First-principles data

r2SCAN with HSE06 band edges gives a fluorine-on-oxygen substitution (F_O) in monoclinic VLaO4 (4e site at (0.39, 0.22, 0.12), most favorable growth conditions for the defect) (remark: further charges may be stable) a ΔEf(q = +1) with the Fermi energy at the VBM of -2.53 eV and a ΔEf(q = 0) with the Fermi energy at the VBM of 1.05 eV.

r²SCAN predicts that the (11-20) surface of Rh6Sn5B2 (space group P-62m) (ending in Sn2B2 over 4 Rh) has a vacuum work function of 4.58 eV.

r²SCAN gives a self-trapped electron in MgB7 (space group Imma, orthorhombic) (remark: no self-trapped carrier was found) an energy gain of the trapped state over the delocalized state of 0.00 eV.

r2SCAN with HSE06 band edges predicts that a lutetium interstitial (Lu_i) in NbLuO4 (space group P2/c, monoclinic) has a free-to-bound emission linewidth at 300 K (hole capture in charge state +2) of 0.44 eV.